[r2SCAN] gallosilicate sodalite Na4Ga3Si3O12Cl, T = 600 K: frequency below which heat is carried in 100 nm grains (50%) = 46 cm-1, frequency below which heat is carried in 100 nm grains (90%) = 104 cm-1
[r2SCAN+rVV10] orthorhombic BaLaAuSeS2 (Cmcm) (remark: without LO-TO splitting): highest zone-center phonon = 260 cm-1
[r2SCAN] triclinic ZnTiSb2O6 (P1): strongest infrared line = 514 cm-1, strongest infrared line's intensity = 1254 km/mol, total infrared intensity = 9919 km/mol, highest polar longitudinal frequency = 793 cm-1
[r2SCAN + SOC] Ta3AlC2 MAX phase (remark: The undoped crystal's own electrons and holes change the coefficient by 10 μV/K or more up to 10²⁰ per cm³ at 300 K, up to 10²¹ at 600 K and up to 10²¹ at 900 K, and the second set's often at heavier doping and lower temperature too. Those values, of which some even have their sign reversed, hang on the overlap, and on giving electrons and holes the same relaxation time. r2SCAN can close a real gap. HSE06 gives these bands no gap): undoped conductivity over relaxation time (300 K) = 33 ×10¹⁸ per Ω m s, undoped conductivity over relaxation time (600 K) = 42 ×10¹⁸ per Ω m s, undoped conductivity over relaxation time (900 K) = 54 ×10¹⁸ per Ω m s